Simulation summary

Task: estimate the PBEsol ΔSCF on r2SCAN+rVV10 geometries result for a surface Hf atom (bonded to 5 O, and to F of the adsorbate; 0.9 Å below the adsorbate-free surface's top heavy atom; Hf-O 2.01 to 2.19 Å, Hf-adsorbate F 2.12 Å) beside reacted hexafluorobutadiene (split into C4F4 (on Hf and O) and 2 × F (on Hf)) on bare monoclinic HfO2(001) (coverage 0.95 per nm²) (remark: its lab check passed, but had no case like this; the surface is metastable, as it has a lower form; other products may be lower; less sure for a transition metal in a compound).
Answer: binding energy offset of the hafnium 4f7/2 photoemission peak from the substrate's own peak -0.28 eV